Within DFT (r2SCAN), S solute at the (10-12)[1-210] symmetrical tilt grain boundary in hcp Ru (one solute atom per 0.69 nm²) (remark: only its sign was checked against measurements) is found to have an effect of solute on work of separation, per solute atom, Rice-Wang (positive = cohesion-enhancing, negative = embrittling), without solute rearrangement to other surface sites of -1.36 eV and a ΔW_sep per unit area, no solute redistribution after cleavage of -0.32 J/m^2.
H at the Σ3 (111)[1-10] symmetric tilt grain boundary of bcc Mo (one solute atom per 0.69 nm²) was studied in DFT (PBEsol) (remark: only its sign in r2SCAN was checked against measurements), where its effect of solute on work of separation, per solute atom, Rice-Wang (positive = cohesion-enhancing, negative = embrittling), without solute rearrangement to other surface sites equals -0.15 eV.